SiMe3Cl adsorbed on GaN(10-10), with one NH2 on each top Ga and one H on each top N, coverage 1.01 per nm², intact | r2SCAN+rVV10 | shortest non-bonded adsorbate Cl to surface H distance 2.82 Å